{"formula": "[TeO₂F(OH)]²⁻ dianion in the aqueous phase", "case": "seesaw, singlet", "xc": "B3LYP-D4/C-PCM with no outer waters", "Te–F bond distance [Å]": 2.235, "Te–O bond length for the oxo ligand [Å]": 1.883, "Te–O(hydroxo) bond length [Å]": 2.134}